Q: What does r2SCAN molecular dynamics give for a primary Te recoil in Sb2Te3 (tetradymite, 6 × Sb coordination, 140-atom box at 0 K, r2SCAN+rVV10 equilibrium lattice, recoil about 3° off [0001] and 48° off a bond, impact parameter 2.4 Å to the Sb atom 2.1 Å downstream, one 10.9 eV trajectory)?
A: The kinetic energy of the primary knock-on atom at 78.72 fs is 2.72 eV, the kinetic energy of the primary knock-on atom at 115.95 fs is 1.59 eV, the kinetic energy of the primary knock-on atom at 175.71 fs is 0.39 eV, the kinetic energy of the primary knock-on atom at 265.71 fs is 0.19 eV and the kinetic energy of the primary knock-on atom at 393.21 fs is 0.11 eV.

Task: estimate the HSE06 on r2SCAN geometries result for a Ga atom (bonded to 4 O; 3.73 Å from the defect) at an O vacancy (charge +2; the missing O was bonded to 1 In and 2 Zn; nearest metals Zn at 1.9 Å, Zn at 2.2 Å, Zn at 2.6 Å, In at 3.0 Å and In at 3.4 Å) in amorphous 1:1:4 indium-gallium-zinc oxide (remark: such values missed their lab check; a learned potential made the glass).
Answer: NQCC C_Q for Ga-71 15.7 MHz